According to PBEsol+DMFT, InCdTiCl6 (space group P312) has a largest local d moment surviving at long times in the paramagnet of 0.994 μB and a maximum equal-time d-shell moment of 1.384 μB. At the PBEsol+DMFT level, a sheet of Ti2SiAsTe2 (space group P-4m2) (1 layer) shows a largest local d moment surviving at long times in the paramagnet of 0.099 μB, a maximum equal-time d-shell moment of 1.610 μB and a QP mass enhancement of 1.144. At the PBEsol+DMFT level, tetragonal CaCo₂B₂N (space group No. 139) shows a largest local d moment surviving at long times in the paramagnet of 0.302 μB and a maximum equal-time d-shell moment of 1.433 μB. At the PBEsol+DMFT level, the (100) surface of Y2Cu2O5 (space group C2/m) (11.5 Å film) (remark: doubtful: the run may have ended in a false, metastable or unconverged electronic or spin state) shows a largest local d moment surviving at long times in the paramagnet of 0.691 μB and a maximum equal-time d-shell moment of 0.912 μB. At the PBEsol+DMFT level, an Al atom occupying a Ga lattice site in monoclinic Mn₃Ga (space group No. 11) (sublattice concentration 1/8) shows a largest local d moment surviving at long times in the paramagnet of 1.712 μB and a maximum equal-time d-shell moment of 2.552 μB. At the PBEsol+DMFT level, tetragonal Fe₅B₂Si (space group No. 140) shows a largest local d moment surviving at long times in the paramagnet of 1.146 μB and a maximum equal-time d-shell moment of 2.029 μB. At the PBEsol+DMFT level, neutral antisite Zn on the Cu sublattice (6-fold site) in cubic Cu₅ZnO₈ (space group No. 216) (28-atom supercell) shows a largest local d moment surviving at long times in the paramagnet of 1.346 μB and a maximum equal-time d-shell moment of 1.580 μB. According to PBEsol+DMFT, HfRhGe (space group P-62m) has a largest local d moment surviving at long times in the paramagnet of 0.088 μB, a maximum equal-time d-shell moment of 1.224 μB and a QP mass enhancement of 1.062. At the PBEsol+DMFT level, tetragonal TaTi₂O₆ (space group No. 136) shows a largest local d moment surviving at long times in the paramagnet of 0.340 μB, a maximum equal-time d-shell moment of 1.234 μB and a QP mass enhancement of 1.578. At the PBEsol+DMFT level, cubic ScZrRuCo (space group No. 216) shows a largest local d moment surviving at long times in the paramagnet of 0.328 μB and a maximum equal-time d-shell moment of 1.459 μB. According to PBEsol+DMFT, the (010) facet of orthorhombic CoCrAs₂ (space group No. 31) (film 10.7 angstroms in thickness) has a largest local d moment surviving at long times in the paramagnet of 3.702 μB and a maximum equal-time d-shell moment of 3.897 μB. At the PBEsol+DMFT level, the (111) surface of Pd6BBi2 (space group Fm-3m) (4.8 Å film) shows a largest local d moment surviving at long times in the paramagnet of 0.012 μB, a maximum equal-time d-shell moment of 0.713 μB and a QP mass enhancement of 1.024. According to PBEsol+DMFT, Cr substituting for Mo (next to 4 S and 2 Se) in Mo2V2S3Se5 (space group Pm) (1 in 4) has a largest local d moment surviving at long times in the paramagnet of 1.032 μB and a maximum equal-time d-shell moment of 2.210 μB. At the PBEsol+DMFT level, the (001) facet of monoclinic ferrous niobate (FeNb₂O₆) (space group No. 12) (film 17.9 angstroms in thickness) shows a largest local d moment surviving at long times in the paramagnet of 3.864 μB and a maximum equal-time d-shell moment of 3.885 μB. At the PBEsol+DMFT level, the (100) facet of tetragonal Ni₇Al (space group No. 139) (film 3.5 angstroms in thickness) shows a largest local d moment surviving at long times in the paramagnet of 0.565 μB, a maximum equal-time d-shell moment of 1.032 μB and a QP mass enhancement of 3.193. At the PBEsol+DMFT level, triclinic Cu₃Nb₂O₈ (space group No. 2) (remark: not the ground state) shows a largest local d moment surviving at long times in the paramagnet of 0.931 μB and a maximum equal-time d-shell moment of 0.980 μB. According to PBEsol+DMFT, the (010) surface of Ti2Cu3Al (space group Cmmm) (6.3 Å film) has a largest local d moment surviving at long times in the paramagnet of 0.493 μB, a maximum equal-time d-shell moment of 1.776 μB and a QP mass enhancement of 1.322. At the PBEsol+DMFT level, a (010)-oriented slab of ReFeP (approximately 8 Å thick, with Ru on the outermost Fe sites) shows a largest local d moment surviving at long times in the paramagnet of 0.238 μB, a maximum equal-time d-shell moment of 1.664 μB and a QP mass enhancement of 1.146. At the PBEsol+DMFT level, a (100) film of ZrCoBC (about 10 Å thick (on the ordered crystal's own axes)) shows a largest local d moment surviving at long times in the paramagnet of 0.304 μB, a maximum equal-time d-shell moment of 1.470 μB and a QP mass enhancement of 1.276. At the PBEsol+DMFT level, a neutral Fe monovacancy in tetragonal FeCo₂Ga (space group No. 123) (32-atom supercell) shows a largest local d moment surviving at long times in the paramagnet of 2.511 μB and a maximum equal-time d-shell moment of 2.740 μB. According to PBEsol+DMFT, a (111) film of VPd3 (about 11 Å thick, with Zn for the outermost Pd) has a largest local d moment surviving at long times in the paramagnet of 3.451 μB and a maximum equal-time d-shell moment of 3.626 μB. According to PBEsol+DMFT, a neutral Se vacancy (next to 3 Mn) in LiZrMn2Se6 (space group P-3m1) (30-atom cell) has a largest local d moment surviving at long times in the paramagnet of 3.996 μB and a maximum equal-time d-shell moment of 4.099 μB. According to PBEsol+DMFT, the (101̄0) facet of hexagonal Y₃Rh₂Au₃ (space group No. 189) (film 6.2 angstroms in thickness) has a largest local d moment surviving at long times in the paramagnet of 0.044 μB, a maximum equal-time d-shell moment of 1.150 μB and a QP mass enhancement of 1.030. At the PBEsol+DMFT level, Cu substituting for Mg in MgFe2 (space group Fd-3m) (1 in 8) shows a largest local d moment surviving at long times in the paramagnet of 1.359 μB and a maximum equal-time d-shell moment of 2.123 μB.